CaAg2Zn2 (I4/mmm, No. 139), neutral vacant Ca site (Va_Ca), 25-atom host supercell, chemical potentials taken from the elemental phases by hybrid DFT (HSE06) (remark: doubtful: it includes the strain energy of another functional's geometry) → defect formation enthalpy ΔHf 2.60 eV
barium hexafluorohafnate (Cmme, No. 67) by hybrid DFT (HSE06) (remark: doubtful: two programs disagree under PBEsol) → calculated VBM–CBM gap 9.45 eV
KCNSe (P21/c, No. 14), (010) slab, 11.2 Å thick layer by DFT (LDA) → electron affinity (EA) 2.21 eV
Cd6SSe5 (P31m, No. 157) by hybrid DFT (HSE06) → calculated widest band gap in the vicinity of the Fermi level 1.616 eV, calculated occupied-unoccupied gap 1.616 eV
Pd6Sn2Si, (10-10) film, about 12 Å thick (on the ordered crystal's own axes) by DFT-PBEsol → vacuum work function 4.68 eV
Fe4CoGa (Cm) by DFT (r2SCAN) → density of states within about 0.4 eV of the Fermi energy 0.416 states/eV per atom, spin polarization near the Fermi level -27.19 %, maximum local spin moment 2.824 Bohr magnetons
Ti4TaCo5 (P4/mmm, No. 123), (101) slab, 11.4 Å thick layer by DFT (r2SCAN) → net spin moment 0.54 μB/atom
Na4InBr5 (I4/m), (100) surface, 9.6 Å film by sX-LDA → IP 5.42 eV